Computed values

Cd at the Ga position neighboring Si at the Ga position in hexagonal gallium nitride (charge +1, spin 1/2, about C1 symmetry, nucleus: Ga with 4 N at 1.92 to 1.99 Å, 1.95 Å from the atom with the most spin) was studied in HSE06 (remark: the isotropic part lacks core polarization), where its ⁶⁹Ga isotropic hyperfine coupling equals -95.4 MHz and its anisotropic part (A∥ − a_iso)/2 of the ⁶⁹Ga hyperfine interaction equals 1.38 MHz.